Simulation summary

[r2SCAN] ZnCd₃Mg₂O₆ (C2) (remark: doubtful): harmonic mean of the directional hole effective masses = 1.446 m_e
[PBEsol+U+D3] CuAgSO4 (I-4): harmonic mean of the directional hole effective masses = 1.545 m_e